DFT results

- Y3Cu4Zn2 (space group C2/m), (010) surface, 8.5 Å film: LDA WF 3.8 eV
- trinickel phosphide (space group #63), (001) face, 9.9 Å thick: HISS WF 4.4 eV
- IrIn2BiO8 (space group #65), (010) face, 6.9 Å thick: optB88-vdW (remark: not the ground state) WF 6.5 eV
- kotulskite (PdTe) (space group P63/mmc), (10-10) surface, 10.8 Å film: r2SCAN WF 4.9 eV
- TaMoS3Se (space group #8), ultrathin sheet, 2-layer: LDA (remark: doubtful) WF 5.9 eV
- InVCGe, sheet: LDA (remark: doubtful) WF 4.1 eV
- Y4PtIn3 (space group #123), (110) face, 12.5 Å thick: HSE06 WF 3.5 eV
- TiRhCoZn (space group #216), (110) face, 8.3 Å thick: HISS WF 4.4 eV
- Ta2Nb, (10-10) thin film, around 12 Å thick, {211} surface in the parent cubic setting: SCAN+rVV10 WF 4.0 eV
- YNiCu (space group #51), (110) face, 9.4 Å thick: HSE06 WF 3.1 eV
- AgGeSiP3 (space group #8), (010) face, 5.6 Å thick: HSE06 WF 5.5 eV
- ScPd2AgGa2 (space group #164), (10-10) face, 7.6 Å thick: r2SCAN WF 4.5 eV
- Sr8Ca (space group #139), (110) face, 17.6 Å thick: PBEsol WF 2.5 eV
- TaAgS2 (space group #194), (10-10) face, 11.4 Å thick: HSE06 (remark: doubtful: the k-mesh, or the interpolation on it, may be too coarse) WF 4.4 eV
- Y2Al3Si2 (space group #12), (001) face, 12.9 Å thick: HSE06 WF 3.7 eV
- Hf5TaRu6 (space group #71), (001) face, 13.6 Å thick: SG4 WF 4.2 eV
- Mn2Ga2Si, (0001) film, about 10 Å thick (on the ordered crystal's own axes): SOGGA WF 4.4 eV
- Hf3Ta2Se10 (space group #12), ultrathin sheet, 1-layer: r²SCAN+D3(BJ) WF 5.3 eV
- Zr2ZnIn, (100) thin film, ~11 Å slab cut parallel to the {110} planes of the tetragonal parent structure: HSE06 WF 3.9 eV
- Cs2Pt3Te4 (space group #69), (110) face, 6.0 Å thick: SOGGA WF 3.2 eV
- Ti4TaRu (space group #12), (010) face, 4.5 Å thick: PBEsol WF 4.3 eV
- AuCoS2 (space group #13), (010) face, 13.2 Å thick: r2SCAN WF 5.1 eV
- Ta3MoGa2C2 (space group #156), (11-20) face, 4.6 Å thick: PBEsol WF 3.9 eV
- CaGa2Al (space group #62), (001) face, 16.7 Å thick: HSE06 WF 3.8 eV
- BaFe2Se4 (space group #87), (100) face, 7.7 Å thick: PBEsol (remark: doubtful: the cells may be in different spin or electronic states, so their differences needn't come from the stated change) WF 4.5 eV
- HfGa2 (space group Cmmm), (010) surface, 12.7 Å film: PBEsol WF 4.0 eV
- TaNi2P2, (11-20) thin film, ~15 Å thick, indexed on the ordered crystal's axes, outermost Ni replaced by Pt: SCAN+rVV10 WF 5.1 eV
- NiCu5Al6 (space group #65), (010) face, 18.5 Å thick: r²SCAN+rVV10 (remark: doubtful: the k-mesh, or the interpolation on it, may be too coarse) WF 4.7 eV
- TaNb2C2 (space group #166), (11-20) face, 6.3 Å thick: HSE06 WF 3.3 eV
- SrMg4 (space group #87), (001) face, 10.6 Å thick: r2SCAN WF 3.3 eV
- double perovskite La2FeCoO6 (space group #148), (11-20) face, 10.9 Å thick: PBEsol WF 4.7 eV
- HfMoGe (space group #62), (100) face, 10.4 Å thick: r2SCAN WF 3.3 eV